Simulation summary

Sc8PdCu2 (space group C2/m), Ag substituting for Cu, 25% Ag by mBEEF → density of states within about 0.4 eV of the Fermi level 0.911 states/eV per atom
YAuSi (space group P6_3/mmc), neutral Y vacancy defect (v_Y), 24 atoms per supercell by DFT (r2SCAN) → density of states within about 0.4 eV of the Fermi level 0.455 states/eV per atom